Computed values

rev-vdW-DF2 run on surface step MoBr4* + Si* → MoBr3* + SiBr* on hexagonal MoSi2(10-11) (Si termination) (remark: a much lower path may exist; further bonds break past the saddle) finished: breaking Mo-Br bond distance at the TS = 2.77 Å, forming Br-Si bond distance at the TS = 2.71 Å, transition-state imaginary-mode wavenumber with immobile slab atoms, sign dropped = 40 cm^-1, net Bader charge of the adsorbate at the transition state = -0.86 e, zero-point energy contribution to the forward activation barrier = -0.02 eV